Computed values

Crystal & System & Theory & net Hirshfeld charge on the Hf atom [e] & Hirshfeld charge on each silyl ligand [e] & Unpaired spin population on hafnium from Hirshfeld analysis & Hirshfeld spin population on each silyl ligand \\
\hline
gaseous Hf(SiH3)4⁻ & doublet, anion of: tetrakis(silyl)hafnium & ωB97X-D3(BJ) & 0.30 & -0.33 & 0.73 & 0.07 \\